Relaxed structures from a DFT study of Mo on Zn's site in MgZnO2 (Pmc21)

They can include metastable forms and reference structures, such as a clean host or a free molecule. Learned potentials proposed many of the starting structures, and made any amorphous part.

A periodic cell (Mg40MoO80Zn39, charge +3, atomic moments summing to 0.9 μB), relaxed in r2SCAN with forces of up to 0.20 eV/Å left:
160
Lattice="13.0582 0 0 6.5291 5.614 -10.3053 6.5291 11.228 5.1527" pbc="T T T"
O 8.16 7.454 -9.402
Mg 6.519 4.538 -7.783
Mg 9.802 4.534 -7.782
Zn 11.583 7.542 -7.781
Zn 17.784 7.544 -7.783
Mg 9.89 10.38 -7.763
Mg 19.486 10.379 -7.766
Mg 13.062 4.638 -7.729
Mg 16.315 4.64 -7.728
Zn 14.683 7.471 -7.714
Mg 13.074 10.279 -7.712
Mg 16.301 10.278 -7.709
Mo 8.159 7.537 -7.429
O 21.217 9.349 -7.318
O 6.588 6.523 -7.197
O 9.726 6.519 -7.196
O 13.062 12.155 -7.151
O 16.314 12.155 -7.15
O 13.049 6.51 -7.097
O 16.32 6.512 -7.096
O 14.687 9.347 -7.128
O 11.407 9.359 -7.134
O 17.969 9.36 -7.134
O 19.588 12.175 -7.103
O 22.849 12.177 -7.101
O 8.16 7.516 -5.273
Zn 8.157 3.708 -5.151
Zn 14.689 3.748 -5.16
Mg 13.066 12.202 -5.166
Mg 16.316 12.2 -5.165
Zn 14.692 14.949 -5.206
Zn 17.96 14.981 -5.171
Zn 24.472 14.983 -5.169
Zn 4.879 3.725 -5.13
Zn 11.439 3.723 -5.128
Mg 6.465 6.524 -5.103
Mg 9.854 6.523 -5.101
Mg 13.073 6.555 -5.122
Mg 16.304 6.559 -5.12
Zn 11.465 9.364 -5.134
Zn 14.689 9.362 -5.135
Zn 17.925 9.365 -5.133
Mg 19.579 12.221 -5.132
Mg 22.863 12.222 -5.13
Zn 21.218 14.979 -5.139
Zn 8.167 9.424 -4.839
O 6.536 4.689 -4.552
O 9.782 4.688 -4.552
O 11.427 7.479 -4.573
O 14.688 7.484 -4.558
O 17.952 7.48 -4.572
O 13.06 10.329 -4.55
O 16.322 10.326 -4.553
O 11.443 13.108 -4.56
O 14.691 13.099 -4.562
O 17.94 13.106 -4.56
O 21.221 13.092 -4.552
O 13.074 15.924 -4.567
O 16.306 15.925 -4.565
O 13.059 4.688 -4.536
O 16.319 4.69 -4.537
O 9.814 10.317 -4.547
O 19.575 10.316 -4.547
O 19.578 15.929 -4.541
O 22.857 15.931 -4.54
Zn 4.893 1.858 -2.564
Zn 8.162 1.863 -2.567
Zn 11.433 1.856 -2.566
Zn 14.692 1.857 -2.611
Mg 6.526 4.622 -2.578
Mg 9.795 4.621 -2.58
Mg 13.064 4.639 -2.574
Mg 16.316 4.642 -2.575
Zn 11.467 7.491 -2.567
Zn 14.688 7.493 -2.571
Zn 17.921 7.493 -2.566
Mg 13.069 10.285 -2.568
Mg 16.313 10.284 -2.57
Zn 11.438 13.1 -2.569
Zn 14.694 13.071 -2.574
Zn 17.956 13.097 -2.569
Zn 21.226 13.105 -2.566
Mg 9.839 10.302 -2.545
Mg 19.546 10.301 -2.546
Zn 8.167 7.476 -2.149
O 8.163 9.381 -2.07
O 4.889 3.747 -1.983
O 11.432 3.745 -1.985
O 8.161 3.752 -1.974
O 6.521 6.518 -2
O 9.809 6.515 -2
O 13.066 6.512 -1.979
O 16.317 6.516 -1.981
O 11.44 9.358 -1.989
O 14.691 9.365 -1.987
O 17.943 9.36 -1.988
O 9.803 12.16 -1.974
O 13.059 12.153 -1.963
O 16.329 12.153 -1.965
O 19.589 12.159 -1.975
O 11.42 14.989 -1.967
O 14.688 14.981 -1.985
O 17.959 14.986 -1.966
O 21.218 14.982 -1.983
O 14.691 3.721 -1.948
Mg 3.273 0.942 0.017
Mg 6.538 0.945 -0.012
Mg 9.782 0.946 -0.012
Mg 13.047 0.942 0.017
Zn 4.907 3.743 -0.016
Zn 8.164 3.736 0.009
Zn 11.414 3.745 -0.019
Zn 14.693 3.829 -0.017
Mg 6.489 6.538 0.02
Mg 9.833 6.538 0.021
Mg 13.066 6.588 -0.015
Mg 16.315 6.59 -0.016
Zn 8.161 9.407 0.028
Zn 11.443 9.359 0.012
Zn 14.692 9.361 0.005
Zn 17.936 9.359 0.013
Mg 9.801 12.199 -0.007
Mg 13.06 12.179 0.012
Mg 16.323 12.18 0.01
Mg 19.583 12.197 -0.008
O 8.161 7.471 0.477
O 4.888 1.857 0.597
O 8.16 1.855 0.611
O 11.432 1.858 0.596
O 3.265 4.697 0.604
O 6.522 4.678 0.622
O 9.801 4.679 0.625
O 13.059 4.694 0.601
O 11.437 7.47 0.59
O 14.69 7.47 0.597
O 17.944 7.47 0.59
O 9.797 10.319 0.584
O 13.062 10.307 0.606
O 16.319 10.308 0.606
O 19.583 10.318 0.584
O 11.427 13.084 0.606
O 14.692 13.082 0.6
O 17.957 13.082 0.605
O 21.221 13.091 0.579
Zn 8.159 7.486 2.52
Zn 4.903 7.518 2.583
Zn 11.417 7.515 2.582
Zn 14.69 7.522 2.583
Mg 9.795 10.293 2.567
Mg 13.063 10.282 2.575
Mg 16.316 10.283 2.575
Mg 19.585 10.293 2.568
O 8.161 9.361 3.114
O 11.421 9.387 3.154
O 14.69 9.384 3.18
O 17.957 9.389 3.156
O 9.772 12.158 3.218
O 13.054 12.152 3.183
O 16.328 12.152 3.183
O 19.611 12.159 3.219

A periodic cell (Mg40MoO80Zn39, charge +4), relaxed in r2SCAN with forces of up to 0.12 eV/Å left:
160
Lattice="13.0582 0 0 6.5291 5.614 -10.3053 6.5291 11.228 5.1527" pbc="T T T"
O 8.163 7.344 -9.286
Mg 6.51 4.483 -7.776
Mg 9.812 4.481 -7.778
Zn 11.651 7.571 -7.785
Zn 17.715 7.578 -7.785
Mg 13.066 4.627 -7.733
Mg 16.313 4.629 -7.733
Zn 14.684 7.468 -7.71
Mg 13.082 10.291 -7.721
Mg 16.293 10.292 -7.718
Mg 9.886 10.361 -7.741
Mg 19.491 10.361 -7.741
Mo 8.157 7.442 -7.443
O 21.217 9.247 -7.315
O 6.611 6.544 -7.18
O 9.706 6.54 -7.18
O 13.074 12.163 -7.166
O 16.305 12.165 -7.167
O 13.058 6.497 -7.094
O 16.314 6.498 -7.093
O 14.688 9.346 -7.135
O 11.421 9.361 -7.134
O 17.955 9.365 -7.132
O 19.591 12.165 -7.112
O 22.849 12.165 -7.11
O 8.164 7.51 -5.286
Zn 14.694 3.744 -5.169
Mg 13.069 12.207 -5.177
Mg 16.309 12.206 -5.178
Zn 14.689 14.95 -5.221
Zn 17.969 14.969 -5.178
Zn 24.467 14.972 -5.174
Zn 4.879 3.716 -5.141
Zn 8.166 3.686 -5.141
Zn 11.449 3.711 -5.141
Mg 13.079 6.55 -5.121
Mg 16.304 6.551 -5.121
Zn 11.478 9.367 -5.13
Zn 14.687 9.359 -5.136
Zn 17.9 9.367 -5.129
Mg 19.579 12.215 -5.141
Mg 22.86 12.218 -5.139
Zn 21.217 14.977 -5.147
Mg 9.842 6.531 -4.96
Mg 6.488 6.534 -4.945
Zn 8.164 9.415 -4.756
O 6.542 4.67 -4.551
O 9.787 4.669 -4.552
O 11.44 7.485 -4.571
O 14.691 7.48 -4.555
O 17.943 7.485 -4.569
O 9.819 10.308 -4.562
O 13.067 10.337 -4.557
O 16.31 10.335 -4.557
O 19.563 10.305 -4.563
O 11.442 13.102 -4.568
O 14.69 13.109 -4.566
O 17.939 13.099 -4.571
O 21.218 13.089 -4.565
O 16.307 15.917 -4.55
O 13.061 4.683 -4.545
O 16.324 4.684 -4.544
O 13.074 15.917 -4.548
O 19.575 15.926 -4.544
O 22.86 15.926 -4.544
Zn 4.896 1.845 -2.579
Zn 8.165 1.84 -2.568
Zn 11.434 1.845 -2.578
Zn 14.691 1.849 -2.62
Mg 6.53 4.588 -2.574
Mg 9.797 4.591 -2.574
Mg 13.055 4.637 -2.593
Mg 16.328 4.637 -2.592
Zn 11.487 7.497 -2.559
Zn 14.687 7.489 -2.568
Zn 17.89 7.497 -2.557
Mg 9.846 10.301 -2.554
Mg 13.074 10.285 -2.574
Mg 16.303 10.284 -2.574
Mg 19.532 10.301 -2.554
Zn 11.43 13.081 -2.581
Zn 14.689 13.057 -2.581
Zn 17.953 13.078 -2.585
Zn 21.221 13.104 -2.581
O 6.514 6.507 -2.056
Zn 8.161 7.476 -2.105
O 8.16 9.371 -2.14
O 4.885 3.73 -1.983
O 8.164 3.73 -1.97
O 11.44 3.73 -1.983
O 14.691 3.721 -1.966
O 9.808 6.508 -2.049
O 13.069 6.499 -1.967
O 16.309 6.499 -1.967
O 11.444 9.358 -1.995
O 14.689 9.358 -1.987
O 17.934 9.36 -1.993
O 9.795 12.156 -1.987
O 13.057 12.152 -1.966
O 16.324 12.152 -1.968
O 19.588 12.155 -1.988
O 11.409 14.971 -1.97
O 14.69 14.98 -1.975
O 17.971 14.967 -1.97
O 21.219 14.975 -1.988
Zn 14.692 4.004 -0.084
Mg 3.32 0.9 -0.016
Mg 6.544 0.94 -0.013
Mg 9.779 0.939 -0.011
Mg 13.002 0.9 -0.012
Zn 4.913 3.74 -0.025
Zn 8.166 3.722 0.011
Zn 11.414 3.74 -0.026
Mg 6.478 6.526 -0.01
Mg 9.844 6.528 -0.006
Mg 13.059 6.601 -0.004
Mg 16.323 6.601 -0.003
Zn 8.157 9.42 0.014
Zn 11.445 9.363 0.004
Zn 14.693 9.358 0.004
Zn 17.933 9.361 0.008
Mg 9.799 12.202 -0.023
Mg 13.059 12.17 0.007
Mg 16.326 12.171 0.006
Mg 19.586 12.202 -0.025
O 8.16 7.47 0.403
O 8.161 1.847 0.618
O 4.882 1.854 0.608
O 11.44 1.855 0.609
O 3.271 4.691 0.623
O 6.524 4.674 0.61
O 9.804 4.675 0.613
O 13.055 4.692 0.623
O 11.426 7.473 0.58
O 14.691 7.463 0.6
O 17.956 7.472 0.582
O 9.793 10.319 0.562
O 13.062 10.301 0.603
O 16.32 10.303 0.606
O 19.583 10.321 0.564
O 11.427 13.077 0.599
O 14.693 13.065 0.602
O 17.959 13.075 0.601
O 21.221 13.09 0.577
Zn 8.159 7.492 2.49
Mg 9.795 10.283 2.543
Mg 19.584 10.285 2.545
Zn 4.904 7.513 2.575
Zn 11.418 7.511 2.572
Zn 14.692 7.521 2.585
Mg 13.063 10.276 2.571
Mg 16.318 10.277 2.574
O 8.16 9.361 3.099
O 11.417 9.384 3.15
O 14.69 9.382 3.176
O 17.963 9.385 3.153
O 9.768 12.148 3.208
O 13.05 12.144 3.186
O 16.336 12.145 3.188
O 19.616 12.148 3.212

A periodic cell (Mg40MoO80Zn39, charge +2, atomic moments summing to 1.8 μB), relaxed in r2SCAN:
160
Lattice="13.0582 0 0 6.5291 5.614 -10.3053 6.5291 11.228 5.1527" pbc="T T T"
Mg 6.505 4.556 -7.765
Mg 9.817 4.557 -7.763
Zn 11.55 7.527 -7.77
Zn 17.83 7.521 -7.767
Mg 9.846 10.346 -7.756
Mg 19.533 10.343 -7.756
Mg 13.064 4.64 -7.729
Mg 16.313 4.641 -7.727
Zn 14.687 7.476 -7.722
Mg 13.067 10.278 -7.722
Mg 16.311 10.277 -7.721
Mo 8.159 7.472 -7.385
O 6.509 6.503 -7.158
O 9.812 6.506 -7.159
O 21.219 9.385 -7.203
O 13.059 6.512 -7.104
O 16.316 6.513 -7.103
O 11.411 9.364 -7.141
O 14.688 9.355 -7.136
O 17.968 9.361 -7.14
O 13.06 12.151 -7.144
O 16.313 12.151 -7.144
O 19.583 12.168 -7.115
O 22.85 12.17 -7.114
Mg 13.064 12.197 -5.163
Mg 16.317 12.196 -5.162
Zn 14.69 14.956 -5.185
Zn 17.956 14.979 -5.168
Zn 24.474 14.981 -5.166
Zn 4.872 3.721 -5.128
Zn 8.158 3.716 -5.145
Zn 11.447 3.718 -5.127
Zn 14.686 3.741 -5.149
Mg 6.458 6.515 -5.096
Mg 9.864 6.515 -5.096
Mg 13.075 6.556 -5.129
Mg 16.303 6.557 -5.127
O 8.162 7.478 -5.149
Zn 11.45 9.364 -5.143
Zn 14.689 9.363 -5.141
Zn 17.935 9.364 -5.141
Mg 19.578 12.214 -5.144
Mg 22.861 12.215 -5.142
Zn 21.216 14.977 -5.145
Zn 8.165 9.443 -5.036
O 11.44 7.48 -4.565
O 14.688 7.484 -4.558
O 17.941 7.48 -4.564
O 9.809 10.322 -4.554
O 13.059 10.324 -4.55
O 16.323 10.322 -4.552
O 19.577 10.321 -4.555
O 11.438 13.103 -4.56
O 14.691 13.095 -4.558
O 17.943 13.102 -4.561
O 21.22 13.092 -4.557
O 13.066 15.921 -4.556
O 16.312 15.922 -4.554
O 6.526 4.671 -4.543
O 9.794 4.67 -4.545
O 13.061 4.69 -4.527
O 16.314 4.69 -4.529
O 19.58 15.925 -4.543
O 22.853 15.926 -4.541
Zn 4.887 1.853 -2.558
Zn 8.163 1.856 -2.568
Zn 11.437 1.853 -2.561
Zn 14.694 1.861 -2.592
Mg 6.524 4.617 -2.574
Mg 9.797 4.619 -2.575
Mg 13.069 4.64 -2.559
Mg 16.311 4.642 -2.56
Zn 11.464 7.493 -2.567
Zn 14.687 7.493 -2.57
Zn 17.918 7.495 -2.566
Mg 9.819 10.287 -2.571
Mg 13.065 10.283 -2.57
Mg 16.318 10.283 -2.572
Mg 19.565 10.289 -2.571
Zn 11.431 13.088 -2.57
Zn 14.696 13.084 -2.568
Zn 17.964 13.088 -2.57
Zn 21.227 13.099 -2.568
Zn 8.157 7.48 -2.293
O 4.889 3.743 -1.982
O 8.161 3.744 -1.978
O 11.431 3.742 -1.982
O 6.524 6.518 -2.014
O 9.795 6.521 -2.017
O 13.064 6.518 -1.974
O 16.315 6.521 -1.975
O 8.162 9.37 -2.042
O 11.432 9.364 -1.99
O 14.692 9.37 -1.989
O 17.953 9.366 -1.99
O 9.798 12.145 -1.973
O 19.594 12.145 -1.973
O 13.062 12.153 -1.963
O 16.329 12.152 -1.964
O 11.409 14.972 -1.966
O 14.69 14.994 -1.984
O 17.97 14.971 -1.965
O 21.218 14.976 -1.979
O 14.691 3.723 -1.939
Mg 6.534 0.946 -0.011
Mg 9.789 0.946 -0.01
Mg 3.255 0.953 0.032
Mg 13.069 0.953 0.032
Zn 4.9 3.745 -0.007
Zn 8.165 3.736 0.007
Zn 11.426 3.744 -0.007
Zn 14.694 3.745 0.027
Mg 6.503 6.545 0.002
Mg 9.819 6.546 0
Mg 13.068 6.576 -0.007
Mg 16.313 6.579 -0.008
Zn 8.164 9.383 0.016
Zn 11.436 9.359 0.008
Zn 14.694 9.361 0.003
Zn 17.951 9.359 0.009
Mg 9.797 12.185 -0.003
Mg 13.058 12.179 0.012
Mg 16.327 12.178 0.011
Mg 19.59 12.184 -0.005
O 8.161 7.465 0.506
O 4.894 1.857 0.59
O 8.161 1.853 0.6
O 11.429 1.857 0.592
O 3.266 4.697 0.601
O 6.527 4.684 0.61
O 9.799 4.686 0.61
O 13.06 4.695 0.601
O 11.43 7.468 0.578
O 14.69 7.475 0.594
O 17.951 7.469 0.58
O 9.794 10.311 0.596
O 13.06 10.305 0.603
O 16.325 10.306 0.603
O 19.592 10.31 0.597
O 11.422 13.076 0.607
O 14.693 13.079 0.597
O 17.964 13.074 0.605
O 21.222 13.084 0.588
O 1.633 1.857 0.832
Zn 8.157 7.484 2.531
Zn 4.902 7.505 2.574
Zn 11.413 7.501 2.572
Zn 14.687 7.51 2.58
Mg 6.531 10.287 2.578
Mg 9.792 10.285 2.577
Mg 13.059 10.274 2.573
Mg 16.319 10.275 2.573
O 8.161 9.357 3.134
O 11.421 9.376 3.155
O 14.689 9.378 3.173
O 17.958 9.379 3.156
O 9.774 12.149 3.222
O 13.055 12.143 3.18
O 16.328 12.143 3.181
O 19.609 12.151 3.222

A periodic cell (Mg16MoO32Zn15, charge +4), relaxed in HSE06 with forces of up to 0.26 eV/Å left:
64
Lattice="-6.5291 5.614 5.1527 -6.5291 5.614 -5.1527 -6.5291 -5.614 5.1527" pbc="T T T"
Mg -6.532 4.487 -2.612
Mg -9.752 4.683 -2.575
O -8.173 3.75 -1.962
O -4.896 3.754 -1.942
O -9.792 6.518 -1.928
Zn -11.425 4.072 -0.082
Mg -9.699 0.883 0.032
Mg -6.507 0.967 0
Mg -3.285 0.968 -0.001
Zn -8.139 3.745 0.002
Zn -4.896 3.72 0.046
Mg -13.066 6.617 0.039
Mg -9.783 6.617 0.038
Zn -11.424 9.327 -0.002
O -8.156 1.862 0.609
O -4.896 1.852 0.629
O -13.07 4.702 0.602
O -9.779 4.703 0.602
O -6.525 4.698 0.633
O -11.425 7.473 0.627
O -13.061 10.285 0.614
O -11.426 1.719 1.008
Mg -9.789 -1.127 2.542
Zn -14.922 1.98 2.516
Zn -7.927 1.98 2.516
Mg -13.156 4.737 2.543
Mg -9.693 4.738 2.543
Mg -6.568 -0.932 2.578
Zn -4.896 1.86 2.602
Mg -16.349 4.653 2.609
Mg -6.501 4.652 2.608
Zn -14.682 7.496 2.607
Zn -11.425 7.48 2.598
Mo -11.429 1.831 2.826
O -11.424 3.619 2.965
O -4.896 -1.849 3.136
O -12.961 0.936 3.095
O -9.891 0.937 3.096
O -8.148 -1.864 3.19
O -6.529 0.903 3.225
O -4.896 3.733 3.185
O -14.685 3.758 3.182
O -8.165 3.758 3.181
O -16.347 6.547 3.212
O -13.062 6.539 3.192
O -9.788 6.541 3.192
O -11.424 1.89 4.967
Mg -6.623 -4.731 5.185
Zn -8.181 -1.869 5.155
Mg -13.109 0.914 5.249
Zn -14.689 3.73 5.164
Zn -8.161 3.73 5.164
Mg -9.74 0.913 5.251
Zn -11.425 3.809 5.389
O -13.056 4.69 5.75
O -9.794 4.691 5.75
O -8.166 -3.752 5.762
O -9.796 -0.916 5.787
O -14.664 1.869 5.775
O -8.184 1.869 5.775
O -16.318 4.672 5.768
Zn -14.697 1.883 7.76
Zn -11.425 1.884 8.07
O -13.032 0.933 8.365

A periodic cell (Mg16MoO32Zn15, charge +3, net moment 1 μB), relaxed in HSE06 with forces of up to 0.14 eV/Å left:
64
Lattice="-6.5291 5.614 5.1527 -6.5291 5.614 -5.1527 -6.5291 -5.614 5.1527" pbc="T T T"
Mg -6.528 4.541 -2.63
Mg -9.768 4.675 -2.553
O -8.162 3.755 -1.982
O -4.899 3.758 -1.963
O -9.791 6.529 -1.955
Mg -6.52 0.959 -0.006
Mg -3.277 0.96 -0.006
Zn -8.14 3.74 -0.01
Zn -4.899 3.726 0.025
Zn -11.427 3.84 -0.001
Mg -13.052 6.594 0.011
Mg -9.802 6.594 0.011
Zn -11.428 9.33 -0.019
Mg -13.098 0.923 0.057
Mg -9.757 0.923 0.056
O -4.899 1.85 0.601
O -8.158 1.861 0.59
O -13.066 4.691 0.569
O -9.79 4.691 0.57
O -6.528 4.699 0.623
O -11.427 7.474 0.613
O -13.062 10.288 0.583
O -11.427 1.833 0.869
Mg -9.799 -1.075 2.522
Zn -14.844 1.939 2.519
Zn -8.008 1.94 2.518
Mg -13.163 4.751 2.51
Mg -9.693 4.751 2.512
Mg -6.559 -0.939 2.6
Zn -4.898 1.865 2.574
Mg -16.341 4.651 2.6
Mg -6.515 4.652 2.6
Zn -14.69 7.499 2.586
Zn -11.428 7.489 2.588
Mo -11.426 1.921 2.85
O -11.429 3.715 2.948
O -4.899 -1.876 3.143
O -12.99 0.917 3.071
O -9.867 0.915 3.07
O -8.165 -1.86 3.17
O -6.534 0.915 3.198
O -4.899 3.736 3.164
O -14.674 3.751 3.165
O -8.181 3.751 3.165
O -16.34 6.542 3.209
O -13.066 6.546 3.181
O -9.789 6.547 3.181
O -11.427 1.892 4.99
Zn -8.187 -1.875 5.142
Mg -13.123 0.904 5.166
Mg -9.732 0.904 5.168
Zn -14.693 3.73 5.152
Zn -8.163 3.73 5.152
Zn -11.427 3.802 5.398
O -8.168 -3.753 5.743
O -14.677 1.856 5.75
O -8.178 1.856 5.749
O -16.322 4.674 5.736
O -9.799 -0.915 5.776
O -13.06 4.687 5.762
O -9.795 4.687 5.762
Zn -14.693 1.884 7.739
Zn -11.428 1.858 8.037
O -13.044 0.928 8.363

A periodic cell (Mg16MoO32Zn15, charge +2, net moment 2 μB), relaxed in HSE06 with forces of up to 0.10 eV/Å left:
64
Lattice="-6.5291 5.614 5.1527 -6.5291 5.614 -5.1527 -6.5291 -5.614 5.1527" pbc="T T T"
Mg -6.546 4.577 -2.625
Mg -9.792 4.659 -2.564
O -8.169 3.753 -1.987
O -4.898 3.78 -1.984
O -9.795 6.526 -1.97
Mg -13.05 0.957 -0.005
Mg -9.805 0.957 -0.005
Mg -6.534 0.966 -0.002
Mg -3.263 0.966 -0.003
Zn -8.165 3.739 -0.008
Zn -4.898 3.735 0.009
Zn -11.428 3.758 -0.007
Mg -13.042 6.582 0.002
Mg -9.813 6.582 0.002
Zn -11.427 9.346 -0.01
O -8.183 1.856 0.581
O -4.899 1.855 0.588
O -13.05 4.69 0.578
O -9.805 4.69 0.579
O -6.539 4.672 0.622
O -11.428 7.484 0.608
O -13.058 10.32 0.577
O -11.427 1.858 0.843
Mg -9.78 -1.037 2.528
Zn -14.802 1.913 2.527
Zn -8.053 1.913 2.528
Mg -13.112 4.724 2.532
Mg -9.744 4.724 2.532
Mg -6.534 -0.955 2.588
Zn -4.899 1.866 2.566
Mg -16.333 4.646 2.597
Mg -6.522 4.646 2.597
Zn -14.69 7.492 2.585
Zn -11.427 7.498 2.586
Mo -11.429 1.858 2.884
O -4.898 -1.904 3.145
O -11.428 3.754 3.114
O -16.359 6.549 3.149
O -8.157 -1.861 3.166
O -13.055 0.907 3.162
O -9.8 0.907 3.162
O -6.531 0.912 3.183
O -14.671 3.748 3.16
O -8.184 3.748 3.16
O -4.899 3.736 3.167
O -13.061 6.547 3.182
O -9.794 6.547 3.182
Zn -8.162 -1.875 5.145
Mg -13.133 0.902 5.218
Mg -9.722 0.902 5.218
Zn -14.693 3.744 5.15
Zn -8.162 3.744 5.15
Zn -11.428 3.837 5.247
O -11.427 1.86 5.388
O -8.143 -3.758 5.733
O -14.708 1.867 5.748
O -8.148 1.867 5.748
O -16.326 4.706 5.73
O -9.787 -0.942 5.774
O -13.067 4.702 5.759
O -9.788 4.702 5.76
Zn -14.693 1.878 7.738
Zn -11.427 1.865 7.675
O -13.025 0.935 8.302

A periodic cell (Mg16MoO32Zn15, charge +1, net moment 3 μB), relaxed in HSE06 with forces of up to 0.19 eV/Å left:
64
Lattice="-6.5291 5.614 5.1527 -6.5291 5.614 -5.1527 -6.5291 -5.614 5.1527" pbc="T T T"
Mg -6.544 4.583 -2.626
Mg -9.792 4.656 -2.562
O -8.164 3.756 -1.988
O -4.899 3.776 -1.987
O -9.794 6.526 -1.973
Mg -13.046 0.96 0.002
Mg -9.81 0.96 0.001
Mg -6.537 0.97 -0.007
Mg -3.26 0.97 -0.007
Zn -11.427 3.745 0.002
Zn -8.171 3.74 -0.008
Zn -4.898 3.742 0.009
Mg -13.04 6.582 -0.003
Mg -9.815 6.582 -0.003
Zn -11.427 9.351 -0.013
O -8.182 1.858 0.581
O -4.899 1.858 0.582
O -13.052 4.7 0.582
O -9.803 4.7 0.583
O -6.542 4.67 0.624
O -11.428 7.487 0.601
O -13.058 10.319 0.578
O -11.427 1.854 0.843
Mg -9.782 -1.032 2.527
Zn -14.788 1.905 2.531
Zn -8.067 1.905 2.531
Mg -13.107 4.719 2.534
Mg -9.749 4.719 2.534
Mg -6.534 -0.958 2.59
Zn -4.899 1.86 2.561
Mg -16.333 4.645 2.6
Mg -6.522 4.645 2.599
Zn -14.697 7.49 2.587
Zn -11.428 7.493 2.582
Mo -11.426 1.862 2.91
O -11.428 3.753 3.114
O -8.162 -1.858 3.164
O -4.899 -1.894 3.151
O -13.05 0.903 3.166
O -9.804 0.901 3.166
O -6.532 0.912 3.18
O -14.67 3.745 3.16
O -8.185 3.745 3.16
O -4.899 3.728 3.164
O -16.354 6.541 3.157
O -13.06 6.545 3.179
O -9.796 6.545 3.179
Zn -8.155 -1.874 5.144
Mg -13.137 0.901 5.222
Mg -9.718 0.9 5.223
Zn -14.689 3.747 5.151
Zn -8.167 3.747 5.151
O -11.427 1.859 5.334
Zn -11.428 3.843 5.251
O -8.144 -3.756 5.734
O -14.712 1.868 5.744
O -8.143 1.868 5.745
O -16.326 4.705 5.731
O -9.784 -0.944 5.777
O -13.071 4.714 5.762
O -9.785 4.715 5.763
Zn -14.687 1.875 7.74
Zn -11.428 1.869 7.671
O -13.03 0.927 8.31

A periodic cell (Mg16MoO32Zn15), relaxed in HSE06:
64
Lattice="-6.5291 5.614 5.1527 -6.5291 5.614 -5.1527 -6.5291 -5.614 5.1527" pbc="T T T"
Mg -6.556 4.592 -2.626
Mg -9.793 4.66 -2.54
O -8.174 3.723 -1.993
O -4.897 3.753 -2.012
O -9.811 6.536 -1.971
Mg -13.043 0.934 0.035
Mg -9.802 0.931 0.036
Mg -6.529 0.955 -0.027
Mg -3.261 0.956 -0.024
Zn -11.425 3.648 0.04
Zn -8.163 3.74 -0.011
Zn -4.896 3.756 -0.018
Mg -9.797 6.561 -0.002
Zn -11.427 9.336 -0.029
O -8.152 1.861 0.547
O -4.895 1.862 0.559
O -13.043 4.676 0.579
O -9.809 4.677 0.584
O -6.534 4.681 0.607
O -11.427 7.464 0.587
O -13.067 10.266 0.566
O -11.421 1.791 0.697
Mg -9.767 -1.029 2.52
Zn -14.752 1.875 2.52
Zn -8.095 1.876 2.518
Zn -4.896 1.862 2.548
Mg -13.078 4.686 2.542
Mg -9.778 4.685 2.547
Mg -6.529 -0.955 2.613
Mg -16.324 4.656 2.58
Mg -6.528 4.654 2.582
Zn -14.721 7.463 2.568
Zn -11.426 7.479 2.568
Mo -11.419 1.888 2.97
O -13.183 0.846 3.122
O -9.665 0.838 3.101
O -14.677 3.744 3.147
O -8.176 3.744 3.149
O -4.897 3.738 3.14
O -8.149 -1.892 3.161
O -4.896 -1.891 3.173
O -6.509 0.922 3.182
O -16.343 6.523 3.19
O -13.066 6.539 3.154
O -9.786 6.538 3.157
O -11.43 3.869 3.265
Zn -8.161 -1.873 5.142
Mg -13.063 0.916 5.114
Mg -9.792 0.92 5.099
Mg -6.526 0.947 5.15
Zn -14.667 3.717 5.138
Zn -8.184 3.719 5.14
Zn -11.425 3.831 5.273
O -8.165 -3.754 5.703
O -14.677 1.838 5.732
O -8.177 1.838 5.729
O -11.429 1.891 5.654
O -16.314 4.647 5.713
O -9.789 -0.929 5.756
O -13.088 4.72 5.793
O -9.764 4.72 5.793
Zn -14.66 1.849 7.723
Zn -11.424 1.853 7.708
O -13.037 0.909 8.341

A periodic cell (Mg16MoO32Zn15, net moment 4 μB), relaxed in HSE06:
64
Lattice="-6.5291 5.614 5.1527 -6.5291 5.614 -5.1527 -6.5291 -5.614 5.1527" pbc="T T T"
Mg -6.525 4.575 -2.602
O -8.176 3.738 -1.998
O -4.896 3.705 -1.992
O -9.776 6.535 -2
Mg -13.047 0.93 0.009
Mg -9.804 0.928 0.008
Mg -6.535 0.941 -0.003
Mg -3.259 0.942 -0.003
Zn -8.158 3.714 -0.015
Zn -4.897 3.717 -0.006
Zn -11.425 3.761 -0.004
Mg -9.788 6.58 -0.035
Zn -11.426 9.335 -0.006
O -8.175 1.837 0.595
O -4.897 1.836 0.577
O -11.424 1.878 0.552
O -6.53 4.646 0.619
O -13.083 4.712 0.555
O -9.768 4.711 0.555
O -11.426 7.453 0.579
O -13.065 10.273 0.586
Mg -13.141 4.766 2.51
Mg -9.711 4.766 2.51
Mg -9.796 -1.043 2.55
Mg -6.526 -0.957 2.574
Mg -3.267 -0.957 2.574
Zn -14.657 1.842 2.57
Zn -8.193 1.84 2.57
Zn -4.896 1.845 2.554
Mg -16.33 4.618 2.59
Mg -6.523 4.618 2.59
Zn -11.426 7.445 2.57
Zn -14.732 7.486 2.563
Mo -11.423 2.093 2.836
O -14.669 3.728 3.148
O -8.183 3.726 3.148
O -11.427 4.043 3.067
O -8.144 -1.879 3.155
O -4.897 -1.857 3.16
O -13.026 0.806 3.188
O -9.821 0.799 3.189
O -6.545 0.921 3.153
O -4.897 3.713 3.167
O -16.312 6.489 3.189
O -13.095 6.582 3.178
O -9.758 6.582 3.178
Zn -8.163 -1.9 5.138
Mg -6.534 0.966 5.117
Zn -14.666 3.727 5.139
Zn -8.185 3.727 5.139
Mg -13.05 0.904 5.192
Mg -9.801 0.903 5.193
Zn -11.426 3.71 5.185
O -8.148 -3.777 5.748
O -14.678 1.844 5.724
O -8.174 1.844 5.724
O -16.315 4.658 5.739
O -9.792 -0.968 5.772
O -11.425 1.808 5.828
O -13.048 4.68 5.751
O -9.803 4.681 5.751
Zn -14.648 1.869 7.716
Zn -11.425 1.849 7.804
O -13.067 0.875 8.343
